Computed values

When Pt₂P₃S in P1̄ is calculated with r²SCAN, the energy of formation is -0.6 eV/atom.